corundum (Al₂O₃), H–Zn complex (Hᵢ–Zn_{Al}), charge +1, spin 1/2, about C1 symmetry, nucleus: Al with 6 O at 1.84 to 1.95 Å, 1.93 Å from the atom with the most spin by DD-PBE0 on HSE06 geometries (remark: the sign means little, as η is near 1) -> quadrupole coupling constant CQ(²⁷Al) 3.91 MHz
wurtzite AlN (P6₃mc, no. 186), Ti–C complex (TiAl–CN), charge -1, spin 1/2, about Cs symmetry, nucleus: Al with 4 N at 1.85 to 1.90 Å, 3.14 Å from the atom with the most spin, mean of 2 alike by r²SCAN on HSE06 geometries (remark: the sign means little, as η is near 1) -> quadrupole coupling constant CQ(²⁷Al) 2.77 MHz